{"formula": "GaN", "case": "B_Ga-Be_i pair, charge +1, spin 1/2, about Cs symmetry, nucleus: Ga with 4 N at 1.93 to 1.95 Å, 4.81 Å from the atom with the most spin, mean of 2 alike", "xc": "r2SCAN on HSE06 geometries", "remark": "this charge is never the stable one; the isotropic part lacks core polarization; in a test radical the isotropic part was over 25% off the all-electron value", "isotropic hf interaction constant a of ⁶⁹Ga [MHz]": 52.5, "b(⁶⁹Ga) (axial hf term, A∥ = a + 2b) [MHz]": 2.28}